| Formula | Space group | Case | Method | Remark | Result |
|---|---|---|---|---|---|
| monoclinic ZrO2 | P21/c | Au on Zr's site, net spin 0 μB at charge -1 and 1 μB at charge -2 | HISS | the host also self-traps holes; such values missed their lab check | free-to-bound emission linewidth at 0 K (hole capture in charge state -2) 0.61 eV |
| 4H-SiC | P63mc | Mg on Si's site next to P on C's site, on the quasi-cubic site of C and the quasi-cubic site of Si, net spin 1 μB at charge 0 and 0 μB at charge -1 | r2SCAN | such values missed their lab check | PL band width W(0 K) for electron capture by the 0 state 0.39 eV; free-to-bound emission linewidth at 0 K (hole capture in charge state -1) 0.27 eV |
| wurtzite aluminium nitride | - | Si-vacancy pair (Si_Al–V_N), net spin moment: 1 μB for charge -1, 0 μB for charge -2, metastable defect configuration for charge -1 | r2SCAN | one charge is never the lowest (negative U); such values missed their lab check | free-to-bound emission linewidth at 0 K (hole capture in charge state -2) 0.49 eV |
| α-aluminum(III) oxide | R-3c, #167 | Pt-on-Al substitution (Pt_Al), spin magnetic moments of 0 and 1 μB in charge states +1 and 0, respectively | HISS | such values missed their lab check | PL band width W(0 K) for electron capture by the +1 state 0.87 eV; free-to-bound emission linewidth at 0 K (hole capture in charge state 0) 0.80 eV |
| monoclinic hafnium(IV) oxide | - | Al-vacancy pair (Al_Hf–V_O), O site, CN = 4 (Hf), d_avg = 2.20 Å, M = 0 μB (q = -1), 1 μB (q = -2) | HISS | the pair isn't bound at some charges; the host also self-traps holes; such values missed their lab check | free-to-bound emission linewidth at 0 K (hole capture in charge state -2) 0.50 eV |
| tetragonal hafnium(IV) silicate | I4_1/amd, #141 | Cu-on-Hf substitution (Cu_Hf), spin magnetic moments of 2 and 1 μB in charge states -1 and -2, respectively | DD-r2SCAN | such values missed their lab check | PL band width W(0 K) for electron capture by the -1 state 0.58 eV; free-to-bound emission linewidth at 0 K (hole capture in charge state -2) 0.50 eV |
| cubic yttrium sesquioxide | Ia-3, #206 | Sn-on-Y substitution (Sn_Y), Y site, CN = 6 (O), d_avg = 2.28 Å, M = 1 μB (q = 0), 0 μB (q = -1) | HISS | one charge is never the lowest (negative U); the host also self-traps holes; such values missed their lab check | free-to-bound emission linewidth at 0 K (hole capture in charge state -1) 0.59 eV |
| beta-gallium sesquioxide | - | Re-on-Ga substitution (Re_Ga), Ga site, CN = 6 (O), d_avg = 2.00 Å, M = 2 μB (q = +2), 3 μB (q = +1) | r2SCAN | such values missed their lab check | PL band width W(0 K) for electron capture by the +2 state 0.55 eV |
| hafnium zirconate | Pc, #7 | vacancy-H pair (V_O–H_i), at an O site coordinated by 2 Hf and 1 Zr (mean distance 2.11 Å), magnetic moment 0 μB in charge state +3 and 1 μB in charge state +2 | HSE06 | one charge is never the lowest (negative U); the pair isn't bound at some charges; the host also self-traps holes; such values missed their lab check | free-to-bound emission linewidth at 0 K (hole capture in charge state +2) 0.50 eV |
| diamond cubic Si | Fd-3m | C on Si's site next to C on Si's site, net spin 1 μB at charge -1 and 0 μB at charge -2 | HISS | the pair isn't bound at some charges; such values missed their lab check | free-to-bound emission linewidth at 0 K (hole capture in charge state -2) 0.19 eV |
| hexagonal gallium mononitride | - | Fe-N pair (Fe_Ga–N_i), net spin moment: 3 μB for charge +1, 4 μB for charge 0, metastable defect configuration for charge +1 | HSE06 | may be a broken-symmetry spin state; such values missed their lab check | PL band width W(0 K) for electron capture by the +1 state 0.44 eV; free-to-bound emission linewidth at 0 K (hole capture in charge state 0) 0.44 eV |
| wurtzite ZnO | P63mc | Sb on Zn's site, net spin 1 μB at charge +2 and 0 μB at charge +1 | HISS | one charge is never the lowest (negative U); such values missed their lab check | PL band width W(0 K) for electron capture by the +2 state 0.33 eV; free-to-bound emission linewidth at 0 K (hole capture in charge state +1) 0.42 eV |
| zinc blende SiGe | - | P-vacancy pair (P_Ge–V_Si), ordered-alloy cell, N↑ − N↓ equivalent to 1 μB with defect charge 0 and 2 μB with defect charge -1 | HISS | the spin is unsure; such values missed their lab check | PL band width W(0 K) for electron capture by the 0 state 0.10 eV |
| zinc blende gallium monoarsenide | F-43m, #216 | Sn-vacancy pair (Sn_Ga–V_Ga), spin magnetic moments of 2 and 1 μB in charge states 0 and -1, respectively | HSE06 | such values missed their lab check | free-to-bound emission linewidth at 0 K (hole capture in charge state -1) 0.08 eV |
| alpha-quartz silicon(IV) oxide | - | Tc-on-Si substitution (Tc_Si), spin magnetic moments of 4 and 3 μB in charge states -1 and -2, respectively | HISS | such values missed their lab check | free-to-bound emission linewidth at 0 K (hole capture in charge state -2) 0.57 eV |
| β-Si3N4 | P63/m | B on Si's site next to a vacancy of N, on the N site with 3 Si neighbours at a mean 1.73 Å, net spin 0 μB at charge +2 and 1 μB at charge +1 | HSE06 | one charge is never the lowest (negative U); such values missed their lab check | PL band width W(0 K) for electron capture by the +2 state 0.59 eV |
| cubic magnesium monoxide | Fm-3m, #225 | N-on-O substitution (N_O), spin magnetic moments of 1 and 0 μB in charge states +4 and +3, respectively | HISS | it has rearranged away from the named sites; an unsure charge correction; such values missed their lab check | PL band width W(0 K) for electron capture by the +4 state 0.86 eV |
| cubic boron nitride | - | Mn-on-B substitution (Mn_B), net spin moment: 3 μB for charge +1, 4 μB for charge 0, metastable defect configuration for charge +1 | HSE06 | such values missed their lab check | PL band width W(0 K) for electron capture by the +1 state 0.54 eV; free-to-bound emission linewidth at 0 K (hole capture in charge state 0) 0.52 eV |
| diamond-cubic germanium | - | B-N pair (B_Ge–N_Ge), spin magnetic moments of 2 and 1 μB in charge states -2 and -3, respectively | HISS | one charge is never the lowest (negative U); the spin is unsure; it has rearranged away from the named sites; the pair isn't bound at some charges; such values missed their lab check | free-to-bound emission linewidth at 0 K (hole capture in charge state -3) 0.15 eV |
| rutile tin(IV) oxide | P4_2/mnm, #136 | C-on-O substitution (C_O), spin magnetic moments of 0 and 1 μB in charge states 0 and -1, respectively | HISS | one charge is never the lowest (negative U); a lower electronic state was found; such values missed their lab check | free-to-bound emission linewidth at 0 K (hole capture in charge state -1) 0.50 eV |
| sinoite (disilicon dinitride oxide) | - | Cr-on-Si substitution (Cr_Si), spin magnetic moments of 1 and 2 μB in charge states +1 and 0, respectively | r2SCAN | such values missed their lab check | PL band width W(0 K) for electron capture by the +1 state 0.59 eV |
| zinc blende ZnS | - | Pb-on-Zn substitution (Pb_Zn), spin magnetic moments of 1 and 0 μB in charge states +1 and 0, respectively | HISS | such values missed their lab check | PL band width W(0 K) for electron capture by the +1 state 0.33 eV; free-to-bound emission linewidth at 0 K (hole capture in charge state 0) 0.28 eV |
| alpha-quartz GeO2 | P3121 | Mg on Ge's site, net spin 1 μB at charge +1 and 0 μB at charge 0 | r2SCAN | it has rearranged away from the named sites; the same atoms are lower as another defect; such values missed their lab check | PL band width W(0 K) for electron capture by the +1 state 0.48 eV |
| 2H-tungsten(IV) selenide | - | N-on-Se substitution (N_Se), spin magnetic moments of 1 and 0 μB in charge states 0 and -1, respectively | DD-r2SCAN | such values missed their lab check | PL band width W(0 K) for electron capture by the 0 state 0.05 eV; free-to-bound emission linewidth at 0 K (hole capture in charge state -1) 0.05 eV |
| bixbyite In2O3 | Ia-3 | Mg on In's site next to a vacancy of In, on the In site with 6 O neighbours at a mean 2.18 Å and the In site with 6 O neighbours at a mean 2.19 Å, net spin 4 μB at charge +2 and 3 μB at charge +1 | HISS | the same atoms are lower as another defect; such values missed their lab check | PL band width W(0 K) for electron capture by the +2 state 0.50 eV |
| cubic diamond (carbon) | - | substitutional Ir (Ir_C), spin magnetic moments of 1 and 0 μB in charge states 0 and -1, respectively | HISS | such values missed their lab check | PL band width W(0 K) for electron capture by the 0 state 0.21 eV; free-to-bound emission linewidth at 0 K (hole capture in charge state -1) 0.17 eV |
| hexagonal La2O3 | P-3m1 | Cr on La's site, net spin 1 μB at charge +2 and 2 μB at charge +1 | DD-r2SCAN | such values missed their lab check | PL band width W(0 K) for electron capture by the +2 state 0.54 eV |